r2SCAN+rVV10 predicts that Tl3BSeS2 (P2_1/m) has an energy above hull of 28 meV/atom, a cohesive energy of 3.65 eV/atom, a density of 7.15 g/cm³ and a formation energy with spin-orbit coupling of -0.413 eV/atom.